Simulation summary

According to DFT (r2SCAN), a neutral vacancy on the Si sublattice (V_Si) (site 2 of 2) in hafnium titanium silicide (HfTi7Si8) [#69] (32-atom host supercell) has an average outward displacement of the defect's nearest neighbors of -0.017 Å and a largest displacement of a host atom of 0.093 Å.